Computed values

Crystal & Space group & System & Theory & Remark & log₁₀ solubility of Cl (Cl/host atomic ratio) at 100 °C & log₁₀ solubility of Cl (Cl/host atomic ratio) at 400 °C & log₁₀ solubility of Cl (Cl/host atomic ratio) at 800 °C \\
\hline
cubic Pd & Fm-3m & interstitial chlorine, in equilibrium with Cl$_{2}$ at 1 bar, compound phases excluded & r²SCAN+rVV10 on rescaled r²SCAN geometries & not checked against measurements; run without spin, though r2SCAN would give the crystal moments & -46.2 & -27.8 & -19.2 \\
cubic AlMo$_{3}$ & Pm-3n & interstitial chlorine, in equilibrium with Cl$_{2}$ at 1 bar, compound phases excluded & PBEsol on rescaled r²SCAN geometries & not checked against measurements & -86.4 & -50.1 & -33.2 \\
cubic TaC & Fm-3m & interstitial chlorine, Cl on the C site with the host atom pushed off it, p(HCl) = p(H$_{2}$) = 1 bar, assuming no compound formation & DFT (r2SCAN) & not checked against measurements; the small cell strains the interstitial, raising its energy & -127.3 & -72.6 & -47.1 \\
cubic Rh & Fm-3m & interstitial chlorine, in equilibrium with HCl and H$_{2}$ at 1 bar each, compound phases excluded & RPBE on rescaled r²SCAN geometries & not checked against measurements; the small cell strains the interstitial, raising its energy & -89.8 & -52.2 & -34.8 \\